Mg$_{2}$CdPb [F$\bar{4}$3m], using the Li$_{2}$CdPb cell parameters by DFT (r2SCAN) -> mean distance to the nearest neighbour 2.991 Å, mean distance from the Mg site to its 8 nearest neighbours 2.991 Å
ordered HgS$_{0.5}$Se$_{0.5}$ [P3m1], -3% (0001) biaxial strain, out-of-plane dimension fixed by DFT-PBE -> mean distance to the nearest neighbour 2.577 Å, shortest distance from Se to its first shell of neighbours 2.645 Å, longest distance from Se to its first shell of neighbours 2.664 Å
NbNi3 [I4/mmm], on the lattice of VNi3 by DFT-PBE -> mean distance to the nearest neighbour 2.495 Å, mean distance from the Nb site to its 12 nearest neighbours 2.514 Å
Mg2Cd2I5Cl3, sheet, +4% biaxial strain in its plane by DFT-PBEsol -> mean distance to the nearest neighbour 2.765 Å, height between the outermost atoms 3.396 Å, shortest distance from Cd to its first shell of neighbours 2.780 Å, longest distance from Cd to its first shell of neighbours 2.952 Å
willemite-II Si$_{3}$N$_{4}$ [I$\bar{4}$3d], -1.5% (001) biaxial strain, out-of-plane dimension fixed by DFT-PBEsol -> mean distance to the nearest neighbour 1.730 Å, shortest distance from Si to its first shell of neighbours 1.730 Å, longest distance from Si to its first shell of neighbours 1.732 Å
ordered In$_{0.5}$Ga$_{0.5}$Se, nanosheet, uniaxially strained in-plane by -0.8%, normal to a shortest lattice vector by DFT-PBE -> mean distance to the nearest neighbour 2.585 Å, height between the outermost atoms 5.136 Å, shortest distance from In to its first shell of neighbours 2.638 Å, longest distance from In to its first shell of neighbours 2.644 Å, transverse strain in the plane 0.212 %
NbHf$_{3}$O$_{8}$ [C222], uniaxial strain ∥ [100]: +2.4%, transverse dimensions constant by DFT-PBEsol -> mean distance to the nearest neighbour 2.060 Å, shortest distance from Hf to its first shell of neighbours 2.065 Å, longest distance from Hf to its first shell of neighbours 2.117 Å
Na$_{5}$LiSe$_{6}$ [Amm2], using the Na$_{5}$LiS$_{6}$ cell parameters by DFT-PBEsol -> mean distance to the nearest neighbour 2.696 Å, mean distance from the Se site to its first shell of neighbours 2.576 Å
GeSSe, nanosheet, using the SnSSe cell parameters by DFT-PBEsol -> mean distance to the nearest neighbour 2.543 Å, height between the outermost atoms 2.757 Å, mean distance from the Ge site to its 6 nearest neighbours 2.555 Å
CoNi$_{3}$Si$_{8}$ [R$\bar{3}$m], strained +1.12% in shear between [1$\bar{1}$00] and [11$\bar{2}$0] by DFT-PBE -> mean distance to the nearest neighbour 2.319 Å, shortest distance from Si to its first shell of neighbours 2.286 Å
ordered In$_{0.25}$Ga$_{0.75}$As [Cm], +1.6% (100) biaxial strain, out-of-plane dimension fixed by DFT-PBE -> mean distance to the nearest neighbour 2.540 Å, shortest distance from As to its first shell of neighbours 2.506 Å, longest distance from As to its first shell of neighbours 2.661 Å
ordered Ta$_{0.75}$Nb$_{0.25}$C [Cmmm], +3% (001) biaxial strain, out-of-plane dimension fixed by DFT-PBEsol -> mean distance to the nearest neighbour 2.254 Å, shortest distance from Nb to its first shell of neighbours 2.268 Å, longest distance from Nb to its first shell of neighbours 2.297 Å
HfMoN2 [P4/mmm], on the lattice of TiMoN2 by DFT (r2SCAN) -> mean distance to the nearest neighbour 2.139 Å, mean distance from the Hf site to its 6 nearest neighbours 2.142 Å
Co$_{3}$Ni$_{2}$Si$_{10}$ [C2/m], uniaxial strain ∥ [001]: +2%, transverse dimensions constant by DFT-PBEsol -> mean distance to the nearest neighbour 2.304 Å, shortest distance from Si to its first shell of neighbours 2.288 Å, longest distance from Si to its first shell of neighbours 2.690 Å
Sr$_{2}$AgInO$_{4}$ [P4/mmm], using the Ba$_{2}$AgInO$_{4}$ cell parameters by DFT-PBE -> mean distance to the nearest neighbour 2.245 Å, mean distance from the Sr site to its 8 nearest neighbours 2.883 Å
Cd$_{3}$InPAs$_{2}$ [P$\bar{6}$m2], using the Zn$_{3}$InPAs$_{2}$ cell parameters by DFT-PBE -> mean distance to the nearest neighbour 2.535 Å, mean distance from the Cd site to its first shell of neighbours 2.526 Å
HfZrO4 [P-4m2], -3% uniaxial strain along [001], other dimensions held by DFT-PBEsol -> mean distance to the nearest neighbour 2.077 Å, shortest distance from O to its first shell of neighbours 2.071 Å, longest distance from O to its first shell of neighbours 2.082 Å
P$_{2}$Se [I4$_{1}$/amd], using the As$_{2}$Se cell parameters by DFT-PBEsol -> mean distance to the nearest neighbour 2.619 Å, mean distance from the P site to its 6 nearest neighbours 2.728 Å
TiGe$_{3}$O$_{8}$ [Pmmm], using the SnGe$_{3}$O$_{8}$ cell parameters by DFT-PBE -> mean distance to the nearest neighbour 1.948 Å, mean distance from the Ti site to its 6 nearest neighbours 1.985 Å
VMoCl6 [P-31m], on the lattice of VMoBr6 by rVV10 -> mean distance to the nearest neighbour 2.436 Å, mean distance from the Cl site to its 2 nearest neighbours 2.447 Å
ordered Mg$_{0.8}$Cd$_{0.2}$O [I4/mmm], using the Mg$_{4}$ZnO$_{5}$ cell parameters by DFT-PBEsol -> mean distance to the nearest neighbour 2.035 Å, mean distance from the Cd site to its 6 nearest neighbours 2.168 Å
AsSbS$_{3}$, nanosheet by DFT-PBEsol -> mean distance to the nearest neighbour 2.594 Å, height between the outermost atoms 6.278 Å, lattice constant a 3.721 Å, mean distance from the As site to its 6 nearest neighbours 2.601 Å
CuScO$_{2}$ [P6$_{3}$/mmc], using the CuInO$_{2}$ cell parameters by DFT (LDA) -> mean distance to the nearest neighbour 1.916 Å, mean distance from the Sc site to its 6 nearest neighbours 2.149 Å
InAl3Sb4 [Amm2], +2% uniaxial strain along [001], other dimensions held by DFT-PBE -> mean distance to the nearest neighbour 2.733 Å, shortest distance from Sb to its first shell of neighbours 2.697 Å, longest distance from Sb to its first shell of neighbours 2.848 Å
Li2BiNbO6 [R3], on the lattice of Li2TaNbO6 by DFT-PBEsol -> mean distance to the nearest neighbour 1.934 Å, mean distance from the Bi site to its 6 nearest neighbours 2.099 Å
AgGaSeTe, nanosheet by DFT-PBEsol -> mean distance to the nearest neighbour 2.543 Å, height between the outermost atoms 5.516 Å, lattice constant a 3.668 Å, mean distance from the Ag site to its 4 nearest neighbours 2.704 Å
ZrS$_{2}$, nanosheet by DFT-PBEsol -> mean distance to the nearest neighbour 2.550 Å, height between the outermost atoms 2.899 Å, lattice constant a 3.633 Å, mean distance from the Zr site to its 6 nearest neighbours 2.550 Å
SrAg$_{2}$Si$_{2}$ [I4/mmm], +3% (001) biaxial strain, out-of-plane dimension fixed by DFT-PBEsol -> mean distance to the nearest neighbour 2.679 Å, shortest distance from Ag to its first shell of neighbours 2.642 Å, longest distance from Ag to its first shell of neighbours 2.642 Å
ordered In$_{0.5}$Ga$_{0.5}$S$_{0.5}$Se$_{0.5}$ [P$\bar{6}$m2], +2% (0001) biaxial strain, out-of-plane dimension fixed by PBE+D3(BJ) -> mean distance to the nearest neighbour 2.531 Å, shortest distance from In to its first shell of neighbours 2.629 Å, longest distance from In to its first shell of neighbours 2.789 Å
Sn2SeTe3 [Pm], on the lattice of Pt2SeTe3 by DFT (r2SCAN) -> mean distance to the nearest neighbour 2.798 Å, mean distance from the Sn site to its 6 nearest neighbours 2.848 Å
PbZrO$_{3}$ [Amm2], +1.6% (001) biaxial strain, out-of-plane dimension fixed by DFT (r2SCAN) -> mean distance to the nearest neighbour 2.112 Å, shortest distance from Zr to its first shell of neighbours 2.031 Å, longest distance from Zr to its first shell of neighbours 2.242 Å
NaBiNb2O6 [P4mm], on the lattice of NaBiZr2O6 by DFT-PBE -> mean distance to the nearest neighbour 2.061 Å, mean distance from the Nb site to its 6 nearest neighbours 2.118 Å